Q: What does RPBE-D3//r2SCAN+rVV10 give for AlCl3(ads) on a-SiO2, Si-CH3 site density 4.1 /nm² (adsorbed as the whole molecule, 0.69 per square nanometre) (remark: not checked against measurements; one small patch, and a learned potential made the glass)?
A: The adsorption energy relative to ½ Al2Cl6 is -0.57 eV.